r2SCAN (VASP, on a learned potential's structure, coarse mesh, grain ang: 14, relaxed ang: 10) run on a (10-15) grain boundary in Ru with S in hole 3 and O for its roomy atom finished: GB segregation energy E_seg per defect = -1.43 eV
r2SCAN (VASP, on a learned potential's structure, cutoff ev: 450, mesh ang: 32) run on Σ17(223) grain boundary in Ir with H at interstitial site 2, C at interstitial site 3, substitutional N at the loose site and substitutional P at the tight site finished: GB segregation energy E_seg per defect = -1.09 eV
r2SCAN run on Σ = 13 (510) copper grain boundary with O inserted into interstice 2 finished: GB segregation energy E_seg per defect = -1.21 eV, grain boundary energy = 0.36 J/m2, grain-boundary free volume = 0.484 Å, specific GB resistivity γ = 0.489 fΩ m²
r2SCAN (VASP, cutoff ev: 450, grain ang: 13, mesh ang: 32, relaxed ang: 9) run on Σ27(115) cobalt grain boundary with silicon replacing the host atom at the crowded site finished: GB segregation energy E_seg per defect = -0.25 eV
PET-MAD (a learned potential, grain ang: 16, relaxed ang: 11) run on second variant of the (11-23) grain boundary in ruthenium with both its loosely packed atom and its tightly packed atom missing finished: GB segregation energy E_seg per defect = -1.09 eV, grain boundary energy = 3.136 J/m2, grain-boundary free volume = 0.642 Å
r2SCAN run on a Σ27(115) grain boundary in Rh with B in hole 1 finished: GB segregation energy E_seg per defect = -1.17 eV, grain boundary energy = 0.41 J/m2, grain-boundary free volume = 0.503 Å
PET-MAD (a learned potential) run on Σ9(221) Cu GB co-doped with O at interstitial position 1 and S replacing the Cu atom with the small local volume finished: GB segregation energy E_seg per defect = -0.54 eV, grain-boundary free volume = 1.28 Å
HSE06 (our DFT code, on a learned potential's structure, mesh ang: 32) run on copper Σ5(210) boundary with an interstitial sulfur impurity at site #1 finished: GB segregation energy E_seg per defect = -1.09 eV, grain boundary energy = -0.33 J/m2